First-principles data

Σ3(111) molybdenum boundary with one C atom inserted in cavity 1 and another in cavity 3
functional: PET-MAD (a learned potential)
ΔE_seg per defect: -1.01 eV
grain boundary formation energy: -0.0813 J/m²
GB excess volume: 0.744 Å

Σ5(310) grain boundary in Mo with C at interstitial site 1, O at interstitial site 2 and substitutional O at the tight site
functional: PET-MAD (a learned potential)
ΔE_seg per defect: -2.29 eV
GB excess volume: 1.81 Å